pre-reaction complex for the gas-phase abstraction reaction Ga(C₂H₅)₃ + CH₃ → Ga(C₂H₄)(C₂H₅)₂ + CH₄, doublet by ωB97X-D3(BJ) => length of the C–H bond that is cleaved in the reaction 1.10 Å, bond order (Mayer) of the C–H bond broken on going from reactants to products 0.97, C–H distance (bond formed in the reaction) 3.30 Å, Mayer bond index of the C-H bond that the reaction creates 0.00
reactant complex of the gas-phase abstraction Rh(EtCp)(cod) + CH3 → Rh(cyclo[CH2CH2CHCHCH2CHCHCH])(EtCp) + CH4, doublet; cod: 1,5-cyclooctadiene by ωB97X-D3(BJ) => length of the C–H bond that is cleaved in the reaction 1.10 Å, bond order (Mayer) of the C–H bond broken on going from reactants to products 0.94, C–H distance (bond formed in the reaction) 5.31 Å, Mayer bond index of the C-H bond that the reaction creates 0.00
the reactant complex of the gas-phase abstraction In(CH3)3 + NH2 → In(CH2)(CH3)2 + NH3, doublet by ωB97X-D3(BJ) => length of the C–H bond that is cleaved in the reaction 1.09 Å, bond order (Mayer) of the C–H bond broken on going from reactants to products 0.96, N–H distance (bond formed in the reaction) 3.03 Å, Mayer bond index of the N-H bond that the reaction creates 0.00
transition state of the gas-phase abstraction SiH(N(CH3)2)3 + O → SiH(N(CH2)(CH3))(N(CH3)2)2 + OH, triplet path by ωB97X-D3(BJ) => length of the breaking C–H bond 1.13 Å, bond order (Mayer) of the C–H bond undergoing cleavage 0.87, forming O–H bond length 1.76 Å, O–H Mayer bond order (forming bond) 0.10
abstraction reaction Nb(CH₃)₃Cl₂ + NH₂ → Nb(CH₂)(CH₃)₂Cl₂ + NH₃ in the gas phase by ωB97X-D3(BJ) => reacting C-H bond length in reactant 1 1.10 Å, Mayer bond order in reactant 1 of the C–H bond involved in the reaction 0.92, net charge on the Nb atom in reactant 1 by Hirshfeld partitioning 0.79 e, Hirshfeld charge q(C) at the first reactant's reaction site -0.28 e
the gas-phase abstraction Cu(iPr-amd) + NH2 → Cu(CH3CH(CH3)NC(CH3)NC(CH3)CH3) + NH3, iPr-amd: N,N'-diisopropylacetamidinate by ωB97X-D3(BJ) => reacting C-H bond length in reactant 1 1.11 Å, Mayer bond order in reactant 1 of the C–H bond involved in the reaction 0.90, net charge on the Cu atom in reactant 1 by Hirshfeld partitioning 0.36 e, Hirshfeld charge q(C) at the first reactant's reaction site -0.01 e
transition state of the gas-phase abstraction Ru(CH2CHCH2)2(cod) + H → Ru(cyclo[CH2CH2CHCHCH2CHCHCH])(CH2CHCH2)2 + H2, doublet path; cod: 1,5-cyclooctadiene by ωB97X-D3(BJ) => length of the breaking C–H bond 1.29 Å, bond order (Mayer) of the C–H bond undergoing cleavage 0.55, hydrogen–hydrogen separation in the developing bond 1.01 Å, forming H···H Mayer bond order 0.41
product complex for the gas-phase abstraction reaction In(CH₃)₃ + O → In(CH₂)(CH₃)₂ + OH, triplet by ωB97X-D3(BJ) => length of the C–H bond that is cleaved in the reaction 3.39 Å, bond order (Mayer) of the C–H bond broken on going from reactants to products 0.00, O–H distance (bond formed in the reaction) 0.96 Å, Mayer bond index of the O-H bond that the reaction creates 0.96
product complex of the gas-phase abstraction Cu(acac)2 + O → Cu(CH3C(O)CHC(CH2)O)(acac) + OH, quartet; acac: acetylacetonate by ωB97X-D3(BJ) => length of the C–H bond that is cleaved in the reaction 3.60 Å, bond order (Mayer) of the C–H bond broken on going from reactants to products 0.00, O–H distance (bond formed in the reaction) 0.99 Å, Mayer bond index of the O-H bond that the reaction creates 0.95